First-principles data

- rutile TiO2 in P42/mnm, Al on Ti's site, charge +1, spin 1, about Cs symmetry, nucleus: Ti with 6 O at 1.83 to 2.15 Å, 2.15 Å from the atom with the most spin: DD-PBE0 on HSE06 geometries ⁴⁷Ti isotropic hyperfine coupling constant 2.69 MHz, ⁴⁷Ti anisotropic hyperfine coupling b (A∥ = a + 2b) -0.08 MHz, CQ(⁴⁷Ti) 20.5 MHz, net spin within the atom's Voronoi cell -0.033 electrons
- a-InGaO (In:Ga = 1:2), In atom (neighbours O at 2.07, 2.11, 2.12 and 2.35 Å; nearest metal Ga at 3.20 Å; 2.1 Å from the defect) at an O vacancy (charge +1; the missing O was bonded to 2 In and 1 Ga; nearest metals Ga at 1.9 Å, In at 2.1 Å, In at 2.7 Å, Ga at 3.5 Å and Ga at 3.5 Å): LAK on r2SCAN geometries (remark: a learned potential made the glass; this form is never the stable one in HSE06) atomic s spin population ρs in the PAW sphere 0.051 electrons, spin-up minus spin-down p occupancy of the atom's PAW sphere 0.059 electrons, net spin of d character in the atom's projector augmented-wave sphere 0.006 electrons
- gas-phase reaction InCl2(NEtMe) → InCl2(NHMe) + C2H4: PBE0-D3(BJ)//ωB97M-V (remark: not checked against measurements) HTS − H_reactants at 298 K, single step 256.6 kJ/mol
- clean (110) surface of molybdenum, N atom (bonded to C and N, and to 2 Mo of the surface) of intact adsorbed benzotriazole, coverage 0.89 per nm²: r2SCAN+rVV10 r(N-C) 1.40 Å, d_N-N 1.41 Å, shortest N(adsorbate)–Mo(surface) bond length 2.22 Å, d_max(N–Mo_surf) 2.30 Å, height above the topmost non-hydrogen atom of the adsorbate-free surface 1.7 Å
- amorphous-phase InGaZnO4, O atom (bonded to 1 In and 2 Ga; 3.62 Å from the defect) at an O vacancy holding one H (charge -1; as H on metal; the missing O was bonded to 3 In and 1 Zn; nearest metals Zn at 1.6 Å, In at 2.0 Å, In at 2.3 Å, In at 2.5 Å and Ga at 3.6 Å): r²SCAN (remark: not checked against measurements; a learned potential made the glass; metals trap two of the electrons, and in HSE06 such forms are almost never as stable as charge +1; without the cell's charged background, about 0.2 eV higher per unit of positive charge; with the core hole its sign may differ) initial-state chemical shift of the O 1s binding energy from its mean in the defect-free film 0.30 eV, O 1s binding energy shift without final-state effects, relative to the same atom in the absence of the defect 0.20 eV
- baddeleyite-type hafnium dioxide, N-on-O substitution (NO), on the O site with 3 Hf neighbours at a mean 2.08 Å, net spin 1 μB at charge +2 and 0 μB at charge +1, in a metastable form at charge +1: DD-r2SCAN (remark: it has rearranged away from the named sites; one charge is never the lowest (negative U)) (+2/+1) CTL above the VBM 2.58 eV, (+2/+1) CTL below the CBM 4.00 eV
- CF4 adsorbed on a bare Cu2O(111) slab, coverage 0.81 per nm², intact: RPBE-D3//r2SCAN+rVV10 (remark: not checked against measurements; the surface is metastable, as it has a lower form) adsorption energy E_ads (negative = exothermic) -0.16 eV
- gaseous SiH3(CF3), name: (trifluoromethyl)silane: ωB97X-D3(BJ) central atom–ligand distance d(Si–H) 1.477 Å, Si–C distance 1.931 Å, C-Si-H bond angle 107 deg, H–Si–H valence angle 112 deg
- bare cubic TaN(100), distorted, Si atom (in H4NSi2; bonded to H and N, and to 2 N of the surface) of reacted trisilylamine (split into SiH2 (on N and Ta), 3 × H (on Ta) and H4NSi2 (on N and Ta)), coverage 0.65 per nm²: PBEsol ΔSCF on r2SCAN+rVV10 geometries (remark: its lab check passed, but had no case like this; the thin slab distorts; the surface is metastable, as it has a lower form; the slab is probably too thin, so it may be 0.4 eV off; other products may be lower) Si 2p3/2 core-level binding energy relative to EF (calibrated against one experimental peak) 101.24 eV
- the gas-phase reaction Al(tBu)3 → AlH(tBu)2 + Me2C=CH2: ωB97M-V//PBE0-D3(BJ) (remark: this method missed its lab check) HTS − H_reactants at 298 K, single step 126.2 kJ/mol, Gibbs free energy of activation at 298 K and 1 bar (one step) 128 kJ/mol, Gibbs free energy of activation at 500 K and 1 bar (one step) 128 kJ/mol, Gibbs free energy of activation at 700 K and 1 bar (one step) 129 kJ/mol
- Al solutes at the symmetric Σ11 (113)[1-10] tilt boundary in fcc Ir, substituting for Ir, 8.16 solute atoms per nm²: r²SCAN minimum Al-Ir internuclear distance 2.51 Å, shortest Al-Al contact 2.72 Å, Bader charge of the Al solute 2.22 e, Δδn (normal expansion, relative to clean GB) -0.09 Å
- hexagonal tantalum disilicide in P6222, interstitial Ta (Ta_i): GGA-PBEsol (remark: not checked against measurements) effective energy of formation of the defect at 300 °C, stoichiometric crystal 6.84 eV
- the reaction Ru(C6H6)(tmm)(g) + 11/2 O2(g) → Ru(s) + C6H6(g) + 4 CO2(g) + 3 H2O(g), tmm: trimethylenemethane: optB88-vdW//rev-vdW-DF2 (remark: this method missed its lab check, putting depositions too far uphill) reaction energy without zero-point or thermal corrections -24.68 eV, reaction free energy at 200 °C with each gas at 1 bar -25.44 eV, reaction free energy at 300 °C with each gas at 1 bar -25.63 eV, reaction free energy at 400 °C with each gas at 1 bar -25.82 eV
- gas-phase dissociation SiH3(hmds) → SiH2(hmds) + H, hmds: bis(trimethylsilyl)amido: PBE0-D3(BJ)//ωB97X-D3(BJ) (remark: not checked against measurements) bond dissociation energy at 0 K 3.66 eV
- orthorhombic LaOs2B2 in Fddd, r2SCAN structure, axes a < b < c: HSE average Fermi velocity 4.94 ×10⁵ m/s
- reaction CH2CCH* → CH2C* + CH* on Si/Ti-terminated C54-TiSi2(131) (axes a < b < c): RPBE//rev-vdW-DF2 (remark: a much lower path may exist) barrier height from the adsorbed reactant to the transition state 1.05 eV
- amorphous Al2O3 with 7.2×10¹⁴ OH/cm², reaction O-H* + MoCl5 → O-MoCl4* + HCl at a full inhibitor layer of methanethiol (bound by MeSH + OH* → CH3S* + H2O; 4.5 per nm²), less one molecule per cell,, 1.11 nm² cell: r2SCAN+rVV10 (remark: not checked against measurements; one patch of a glass that a learned potential made; the slab has a lower form) reaction energy from the separated reactants to the separated products -0.40 eV
- the reaction Sc(C2H5)I2* + H* → ScI2* + C2H6* on Al/Sc-terminated Al3Sc(111): harmonic transition-state theory on rev-vdW-DF2 (remark: this method missed its lab check on barriers; the saddle is only one stage's, and another may be higher; DFT didn't follow the whole path) log10 of the forward rate constant in s⁻¹ at 200 °C, per site at unit coverages 5.2, log10 of the forward rate constant in s⁻¹ at 300 °C, per site at unit coverages 6.7, log10 of the forward rate constant in s⁻¹ at 400 °C, per site at unit coverages 7.7, log10 of the backward rate constant in site⁻¹ s⁻¹ at 300 °C and unit coverages 7.4
- IrAl in Pm-3m, interstitial N, another low site, N next to 4 Al and 2 Ir, 1.50 Å from the nearest ideal Ir site: r²SCAN (remark: the real crystal is probably full of vacancies, unlike this ideal one; rough, from a coarse k-mesh) V_rel 10.4 Å3
- amorphous oxide with a metal composition of In:Ga:Zn = 4:2:3, O atom (bonded to 2 In, 1 Ga and 1 Zn; 3.27 Å from the defect) at interstitial H (charge +1; as a hydroxyl; nearest metals Zn at 2.3 Å, Zn at 2.6 Å, Zn at 2.7 Å, In at 2.8 Å and In at 2.8 Å): HSE06 on r2SCAN geometries (remark: such values missed their lab check; a learned potential made the glass) ¹⁷O quadrupole coupling C_Q (eQV_zz/h) 2.78 MHz
- β-phase Si3N4 (0001) surface with areal densities of 6.0 NH2/nm² and 6.0 NH/nm², band of the rock of CH3 bonded to Si (mixed with the bend of NH bonded to two Si; the 3rd highest in wavenumber of 3 such; 2 modes per cell) at the reacting site after the step N-H* + SiMe3Cl → N-SiMe3* + HCl, 1.5 nm² cell: rev-vdW-DF2 (remark: not checked against measurements; the product may have lower forms; less sure, as it couples to atoms that were held) infrared intensity per cell for polarization perpendicular to the surface 1.8 km/mol
- isolated neutral He–I atom pair, lowest electronic state found: scalar-relativistic r2SCAN E_HOMO at R = 2.4 Å -6.92 eV, E_HOMO at R = 2.6 Å -6.94 eV, E_HOMO at R = 2.8 Å -6.96 eV, E_HOMO at R = 3 Å -6.97 eV
- CHCHCHCHC* -> CCHCHCHC* + H* on γ-TiAl(110) with Al termination: harmonic transition-state theory on rev-vdW-DF2 (remark: this method missed its lab check on barriers) log10(k1/s⁻¹), forward step, T = 200 °C 10.6, log10(k1/s⁻¹), forward step, T = 300 °C 11.0, log10(k1/s⁻¹), forward step, T = 400 °C 11.3, log10 of the backward rate constant in site⁻¹ s⁻¹ at 300 °C and unit coverages 5.6
- Si(001)-(2×1):H surface with SB steps of the rebonded type, bare only at the reaction site, reaction P(SiH3)3(g) → P(SiH3)2* + SiH3* (dissociative adsorption) at two neighbouring rebonded atoms at a step's foot (bare Si and bare Si), 4.73 nm² cell: HSE06-D3(BJ)//r2SCAN+rVV10 (remark: not checked against measurements) energy of adsorption before reaction, with negative values for bound states -1.98 eV, reaction energy from separated reactants to product -3.27 eV
- nitrided SiO2/Si(001), Si dangling bond (backed by three Si, a centre of the Pb family) (charge 0; spin moment 1 μB; 1.0 Å into the Si from the interface; nearest its centre are Si at 0.0 Å, Si at 2.3 Å and Si at 2.4 Å) in a stack: PBEsol on HSE06 geometries (remark: atoms' shifts narrowly missed their lab check; one small model of the interface) defect-induced initial-state Si 2p core-level shift for one atom 3.5 Å from the defect center -0.01 eV, defect-induced initial-state O 1s core-level shift for one atom 3.5 Å from the defect center -0.04 eV, defect-induced initial-state N 1s core-level shift for one atom 3.6 Å from the defect center 0.03 eV, defect-induced initial-state Si 2p core-level shift for one atom 3.6 Å from the defect center 0.00 eV, initial-state contribution to the defect-induced Si 2p binding-energy shift ΔEB, averaged over 2 atoms at a distance of 3.8 Å from the defect center 0.01 eV, initial-state contribution to the defect-induced Si 2p binding-energy shift ΔEB, averaged over 3 atoms at a distance of 3.9 Å from the defect center 0.00 eV
- gas-phase ion-pair formation e⁻ + BEt → B⁻ + C2H5⁺ + e⁻: B2GP-PLYP-D3(BJ)//ωB97X-D3(BJ) (remark: not checked against measurements) 0 K thermochemical threshold energy 11.50 eV
- amorphous In-Ga-Zn oxide (In:Ga:Zn = 4:1:1), O atom (neighbours In at 2.10 Å (which has 5 O), In at 2.20 Å (6 O), In at 2.24 Å (6 O), In at 2.25 Å (6 O); 2.66 Å from the defect) at interstitial H (charge -1; as H on metal; nearest metals Zn at 1.7 Å, In at 2.3 Å, In at 2.4 Å, In at 2.5 Å and In at 3.0 Å): r²SCAN (remark: not checked against measurements; a learned potential made the glass; usually not the lowest form at this charge; includes a lasting rearrangement of the glass; without the cell's charged background, about 0.2 eV higher per unit of positive charge; with the core hole its sign may differ) initial-state chemical shift of the O 1s binding energy from its mean in the defect-free film 0.29 eV, O 1s binding energy shift without final-state effects, relative to the same atom in the absence of the defect 0.88 eV
- first transition state in the aqueous cleavage of the Si-Si bond of Si(OH)3-SiH2BH3⁻ (a cluster model of boron-doped silicon) by HF, 3 further explicit waters, etchant at 1 mol/L, associative path; at this point: Si-F forms: B3LYP-D4/C-PCM Si–Si(leaving group) distance 2.338 Å, imaginary frequency magnitude 163 1/cm, interatomic distance r(Si-F) for the developing bond 2.378 Å, angle of the bond being formed to the leaving-group bond 85 deg
- wurtzite AlN with Zn on 16.7% of the cation sites and Zr on 16.7% of the cation sites, (0001) film at -1% biaxial strain, one quasi-random Al32Zn8Zr8N48 cell, single domain: LDA (remark: not checked against measurements) stiffness tensor element c11 318 GPa, stiffness tensor element c12 156 GPa, stiffness tensor element c13 134 GPa, stiffness tensor element c33 280 GPa, stiffness tensor element c44 83 GPa
- solid Zr(C8H14NO2)2(OtBu)2 (C8H14NO2 has SMILES CC1(C)COC(C(C)(C)[O-])=N1), molecular crystal, space group P21/c, 4 formula units per primitive cell, an ordered model of a disordered crystal: r2SCAN-D4//rev-vdW-DF2 (remark: the same calculation in rev-vdW-DF2 missed its lab check on differences between like compounds) electronic sublimation energy (no vibrational corrections) 119.1 kJ/mol, molar enthalpy of sublimation at T = 298 K, taken as the electronic sublimation energy minus 2RT 114.1 kJ/mol, D4 contribution to ΔE_sub (static) 84.1 kJ/mol
- gas-phase dissociation SiH2F(NsBu2) → SiH2F + NsBu2: B2GP-PLYP-D3(BJ)//ωB97X-D3(BJ) (remark: not checked against measurements) bond dissociation energy at 0 K 4.15 eV
- the aqueous reaction CH3C(O)OOH + GeH(GeH3)3 → CH3COOH + GeH(GeH3)2(OGeH3), undissociated molecules at 1 mol/L in pure water, no explicit solvent: r2SCAN-D4/SMD//B3LYP-D4 (remark: checked against only a few measurements) ΔG at 25 °C -322.8 kJ/mol